Computed values

Task: estimate the GGA-PBE result for the (110) chalcopyrite CuGaSe2 surface (8.0 Å film).
Answer: VBM depth below vacuum 5.14 eV

Task: estimate the GGA-PBEsol result for a 2D form of Hf2ZrSe2S4.
Answer: VBM depth below vacuum 5.87 eV

Task: estimate the PBE+D3(BJ) result for a 2D form of ordered Hf0.5Ti0.5S2 (No. 10) (3 layers) (remark: doubtful: the result may have an error that comes from the set-up or the analysis).
Answer: average nearest-neighbor distance 2.448 Å

Q: What does PW91 give for LiLaAg2 (No. 123)?
A: The calculated band gap E_g is 0.00 eV.